Ge2Si [Cm] by DFT-LDA -> calculated largest energy gap near the Fermi level 0.202 eV, calculated occupied-unoccupied gap 0.202 eV
Ag3 Sn1 Sr2 Zn4 [P-4m2, No. 115], neutral missing Ag atom (4-fold site), 30-atom cell by r2SCAN meta-GGA -> average outward displacement of the defect's nearest neighbors -0.029 angstrom, largest atomic shift in the host crystal 0.213 angstrom
antifluorite Li2S [Fm-3m], (110) surface, 16.0 Å film by HSE06@PBE -> calculated band gap Eg 4.44 eV
Fe2 Pd1 Pt1 Sb4 Ti4 [I-4, No. 82] by r2SCAN meta-GGA -> calculated band gap Eg 0.98 eV
RuB2 [Pmmn], (110) surface, 7.3 Å film by MS0 -> average DOS within approximately ±0.2 eV of the Fermi level 0.339 states/eV per atom
(110)-oriented Ba1 Hg2 surface [Imma, No. 74], 6.5 Å film by r2SCAN meta-GGA -> surface energy per unit area 0.58 J m⁻²
F6 In2 Mn1 Zn1 [Fm-3m, No. 225], Al dopant on a Zn site, 1 in 4 by LDA+U (remark: doubtful: the moment doesn't fit the electron count, so bands are partly filled on this k-mesh) -> net spin magnetisation per cell 19.89 μ_B, largest single-site spin moment (m_max) 4.704 μ_B
Rh4Al [I4/m] by HSE06 hybrid DFT -> calculated band gap Eg 0.00 eV
Cu3 Ga6 La2 [P31m, No. 157], neutral Cu antisite on the Ga site (3-fold site), 33-atom cell, from the pure elements by SOGGA (remark: doubtful: it includes the strain energy of another functional's geometry) -> defect formation energy 1.12 eV
Mo1 S1 Se3 Ta1 [P3m1, No. 156], Sb dopant on a S site (next to 3 Mo), 1 in 6 by rVV10 -> substitutional energy 2.13 eV
Ta6Mo6S11NSe12, sheet by r2SCAN meta-GGA -> a 11.52 angstrom, b 20.01 angstrom, height difference Δz between the highest and lowest atoms 3.421 angstrom
kotulskite (palladium monotelluride), Br dopant on a Te site, 1 in 16 by r2SCAN meta-GGA -> average DOS within approximately ±0.4 eV of the Fermi level 0.517 states/eV per atom
As1 Ga2 In5 Sb6 [P1, No. 1], neutral As antisite on the Ga site (next to 4 Sb), 28-atom cell by HSE06 hybrid DFT -> calculated occupied-unoccupied gap 0.000 eV
Mn3 Nb1 Ti2 [P4/mmm, No. 123] by DFT-LDA -> average DOS within approximately ±0.4 eV of the Fermi level 1.001 states/eV per atom
F1 Fe1 Na1 O4 S1 [P-1, No. 2], H dopant on an O site (site 4 of 4), 1 in 16 by r2SCAN+rVV10 -> net spin magnetisation per cell 1 μ_B, largest single-site spin moment (m_max) 3.489 μ_B
(001)-oriented Ru1 Ta6 W5 surface [Immm, No. 71], 20.3 Å film by N12 -> workfunction 4.50 eV
Al2 Cr1 Cu1 Ir2 Zr2 [P-4m2, No. 115], neutral missing Ir atom (site 2 of 2), 32-atom cell, from the pure elements by PET-OMat-S (machine-learned potential) -> defect formation energy 2.50 eV
CdHg2SeTe2 [Cmc21], (100) surface, 13.5 Å film by HSE06 hybrid DFT -> calculated lowest direct band-gap energy E_dir 1.410 eV
Al2 Hf1 O9 Sr3 [P-3m1, No. 164] by HSE06 hybrid DFT -> elastic stiffness constant C33 281.0 GPa, elastic stiffness constant C44 84.65 GPa, Hill-averaged Poisson ratio 0.276
(010)-oriented Al2 Cu1 surface [P2_1/m, No. 11], 9.7 Å film by HSE06 hybrid DFT -> calculated band gap Eg 0.00 eV; vs lab value: bulk Al2 Cu1 (Al2 Cu1 type, I4/mcm): band gap = 0 eV (a metal, no gap)
orthorhombic lanthanum titanium trioxide [Pnma, No. 62], H dopant on an O site (4-fold site), 1 in 24 by DFT (PBEsol) -> average DOS within approximately ±0.4 eV of the Fermi level 0.451 states/eV per atom
ordered W0.625Mo0.375 [P4/mmm, No. 123] by vdW-DF3-opt2 -> calculated band gap Eg 0.00 eV
Pd6 Sb4 Y1 [P-6m2, No. 187], P dopant on a Sb site (6-fold site), 1 in 12 by HSE06 hybrid DFT -> substitutional energy 0.02 eV
Sn1 Te8 Ti1 Zr2 [P2/m, No. 10] by rVV10 -> calculated band gap Eg 0.00 eV